Calculated properties

bare Ru(0001), reaction Ru(PhEt)(Et-chd) → Ru(PhEt)* + Et-chd* (Ru(PhEt)(Et-chd) = (1-ethyl-1,4-cyclohexadiene)(ethylbenzene)ruthenium) at a full inhibitor layer of pyridine (bound by pyridine → pyridine*; 2.5 per nm²), 1.57 nm² cell, gas at 10 Pa | transition-state theory on optB88-vdW//r2SCAN+rVV10 (remark: not checked against measurements; from a constrained structure, not a true saddle; its electronic state is in doubt; the final products' energy is unknown; the inhibitors move aside, over an unknown barrier; with estimated vibrations) | log10 of the net rate per site in s⁻¹, ignoring competing reactions (150 °C) -41.6 | log10 of the net rate per site in s⁻¹, ignoring competing reactions (250 °C) -33.7 | log10 of the net rate per site in s⁻¹, ignoring competing reactions (350 °C) -28.3
TaB2 (P6/mmm), Al migration by the vacancy mechanism, on Ta's site, paired with a vacancy of Ta | r2SCAN (remark: not checked against measurements; the ideal crystal is unstable in this method) | solute-vacancy binding energy (positive if they attract) 0.02 eV
Si₀.₅Ge₀.₅(100)-2×1 surface with one hydrogen atom bonded to each end of every dimer, reaction Si-H* + HfCl4 → Si-Cl* + HfHCl3, 1.22 nm² slab cell, gas phase at 10 Pa | transition-state theory on rev-vdW-DF2//r2SCAN+rVV10 (remark: this method missed its lab check on sticking probabilities; one random arrangement of the alloy) | log10 of the net rate per site in s⁻¹, ignoring competing reactions (150 °C) -8.8 | log10 of the net rate per site in s⁻¹, ignoring competing reactions (250 °C) -7.2 | log10 of the net rate per site in s⁻¹, ignoring competing reactions (350 °C) -6.1 | log10 of the net rate per site in s⁻¹, ignoring competing reactions (450 °C) -5.2
gas-phase ion-pair formation e⁻ + GeHMeCl2 → GeHCl2⁻ + CH3⁺ + e⁻ | PBE0-D3(BJ)//ωB97X-D3(BJ) (remark: not checked against measurements) | thermochemical threshold energy at 0 K 10.35 eV
neutral Na atom interacting with a neutral Pb atom in vacuum, lowest-energy electronic solution found, interaction potential in units of the bare nucleus–nucleus Coulomb energy | scalar-relativistic r2SCAN (remark: not checked against measurements) | screening function (0.6 Å apart) 0.0356 | screening function (0.7 Å apart) 0.0247 | screening function (0.8 Å apart) 0.0178
a-HfO₂ on a-InGaZnO₄, added Al atom (bonded to 4 O at 1.74 to 1.82 Å; 6.4 Å into the amorphous InGaZnO4 from the interface) at Al on Ga's site with added H (charge +1; 6.1 Å into the amorphous InGaZnO4 from the interface) in a stack | PBEsol ΔSCF on HSE06 geometries (remark: atoms' shifts narrowly missed their lab check; one small model of the interface) | core-level Al 2p binding energy (from the valence band maximum of amorphous InGaZnO4, calibrated to one measured line) 73.03 eV
gas-phase dissociation n-C3F7OCH3 → CF3CF2CF2OCH2 + H, parent molecule: heptafluoropropyl methyl ether | r2SCAN-D4//ωB97X-D3(BJ) (remark: not checked against measurements) | bond dissociation energy at 0 K 4.07 eV
clean TiN (100) facet, reaction [CHO2]* + MoCl5 → Cl* + [CHO2]MoCl4* at a full inhibitor layer of HCOOH (bound by HCOOH → CHO2* + ½ H2; 5.6 per nm²), 1.78 nm² slab cell, gas phase at 10 Pa | transition-state theory on r2SCAN+rVV10 (remark: not checked against measurements; each molecule is taken to wait as the bound ion; from a constrained structure, not a true saddle; the adsorbed precursor is ionized, so this holds only at about one per cell; with estimated vibrations) | Arrhenius activation energy of the reaction from the adsorbed state (400 °C) 1.04 eV | log10 of the prefactor of the reaction from the adsorbed state in s⁻¹ (400 °C) 11.3 | log10 of the rate constant of the reaction from the adsorbed state in s⁻¹ (400 °C) 3.5 | log10 of the forward rate per site in s⁻¹, ignoring the reverse reaction (400 °C) 1.5